formula	case	functional	remark	harmonic band position averaged over modes with intensities as weights [cm-1]
amorphous SiO₂ surface with 4.1 OH groups per nm²	band of the umbrella of CH3 bonded to C (mixed with the wag of CH2 bonded to C and N; 2 modes per cell) at the reacting site before the step O-H* + (O)2Hf(NEtMe)2* → (O)3Hf(NEtMe)* + HNEtMe (earlier: Hf(NEtMe)4 binds at O-H and loses NEtMe as HNEtMe, then the grafted group loses NEtMe as HNEtMe to another O-H), 1.5 nm² cell	rev-vdW-DF2	such values missed their lab check in r2SCAN+rVV10; one small patch, and a learned potential made the glass	1356